DFT results

[hybrid DFT (HSE06)] wurtzite GaN (#186), Ga vacancy paired with a N vacancy (V(Ga)–V(N)), charge +3, spin 3/2, about Cs symmetry, nucleus: Ga with 4 N at 1.94 to 1.95 Å, 3.51 Å from the atom with the most spin, mean of 2 alike (remark: a state with opposed spins is lower; the ground state is unsure; the isotropic part lacks core polarization): isotropic ⁶⁹Ga hyperfine coupling a = -3.05 MHz, axial ⁶⁹Ga hyperfine coupling b (A∥ = a + 2b) = 0.20 MHz